DFT results

Task: estimate the r2SCAN meta-GGA result for CuMg<sub>2</sub>InSe<sub>4</sub> (space group Pmn2<sub>1</sub>, no. 31).
Answer: magnetic moment 0.00 μB per atom

Q: What does r2SCAN+rVV10 give for TlTeS (space group P2<sub>1</sub>/c, no. 14)?
A: The magnetic moment is 0.00 μB per atom.

Q: What does r2SCAN meta-GGA give for Y<sub>2</sub>Al<sub>3</sub> (space group Immm, no. 71)?
A: The magnetic moment is 0.19 μB per atom.

Q: What does r2SCAN+rVV10 give for Cd31Be8RhTe40 (space group P1)?
A: The magnetic moment is 0.00 μB per atom.

Q: What does r2SCAN meta-GGA give for CaPt2Zn4 (space group P42/mnm)?
A: The magnetic moment is 0.00 μB per atom.

Task: estimate the HSE06 hybrid DFT result for HgP2 (space group P43212).
Answer: magnetic moment 0.00 μB per atom

Task: estimate the HSE06 hybrid DFT result for Ba<sub>2</sub>BiInS<sub>5</sub> (space group Cmc2<sub>1</sub>, no. 36).
Answer: magnetic moment 0.00 μB per atom

Task: estimate the r2SCAN meta-GGA result for Dy<sub>3</sub>SiS<sub>2</sub> (space group Immm, no. 71) (remark: 4f moments left out).
Answer: magnetic moment 0.00 μB per atom

Q: What does r2SCAN+rVV10 give for Ag<sub>12</sub>Zn<sub>12</sub>In<sub>11</sub>IrSe<sub>36</sub> (space group P1, no. 1)?
A: The magnetic moment is 0.00 μB per atom.

Task: estimate the r2SCAN+rVV10 result for Nd<sub>3</sub>Ir (space group Pnma, no. 62) (remark: 4f moments left out).
Answer: magnetic moment 0.08 μB per atom

Q: What does r2SCAN meta-GGA give for Zr<sub>4</sub>CoPd (space group I422, no. 97)?
A: The magnetic moment is 0.00 μB per atom.

Q: What does r2SCAN meta-GGA give for Au<sub>5</sub>In (space group R32, no. 155)?
A: The magnetic moment is 0.00 μB per atom.

Q: What does r2SCAN meta-GGA give for Ca3Pd4Ge4 (space group Immm)?
A: The magnetic moment is 0.00 μB per atom.

Task: estimate the r2SCAN+rVV10 result for GeTe<sub>2</sub> (space group Fdd2, no. 43).
Answer: magnetic moment 0.00 μB per atom

Task: estimate the r2SCAN+rVV10 result for CaZn<sub>2</sub>Sb<sub>2</sub> (space group P-3m1, no. 164).
Answer: magnetic moment 0.00 μB per atom

Q: What does r2SCAN+rVV10 give for Sc<sub>4</sub>C<sub>2</sub>S (space group R-3m, no. 166) (remark: the magnetic order is undecided)?
A: The magnetic moment is 0.05 μB per atom.

Task: estimate the r2SCAN+rVV10 result for CdC<sub>6</sub>O<sub>4</sub>N<sub>2</sub>H<sub>2</sub> (space group P2<sub>1</sub>/c, no. 14).
Answer: magnetic moment 0.00 μB per atom

Task: estimate the r2SCAN+rVV10 result for La<sub>10</sub>MgTi<sub>7</sub>O<sub>30</sub> (space group P3, no. 143).
Answer: magnetic moment 0.00 μB per atom

Q: What does r2SCAN+U give for Na<sub>3</sub>Fe<sub>3</sub>TiO<sub>8</sub> (space group P2/m, no. 10)?
A: The magnetic moment is 0.00 μB per atom.

Task: estimate the r2SCAN meta-GGA result for hR24-WB3 (space group R-3m).
Answer: magnetic moment 0.00 μB per atom

Task: estimate the r2SCAN meta-GGA result for Al2SiO5 (space group Pnnm).
Answer: magnetic moment 0.00 μB per atom

Task: estimate the r2SCAN+rVV10 result for Na<sub>6</sub>SrBr<sub>8</sub> (space group Fm-3m, no. 225).
Answer: magnetic moment 0.00 μB per atom

Q: What does r2SCAN+rVV10 give for AsS<sub>2</sub> (space group P2<sub>1</sub>, no. 4)?
A: The magnetic moment is 0.00 μB per atom.

Q: What does r2SCAN+rVV10 give for Cs<sub>2</sub>ZnF<sub>4</sub> (space group I4/mmm, no. 139)?
A: The magnetic moment is 0.00 μB per atom.